compound & space group & functional & field gradient Vzz at Sb [10²¹ V/m²] & asymmetry η of the gradient at Sb & frequency of ¹²¹Sb's highest NQR line [MHz] \\
\hline
tetragonal AcYSb$_{2}$Te$_{2}$ & P4mm & r2SCAN+rVV10 & -45.75 & 0.00 & 180.2 \\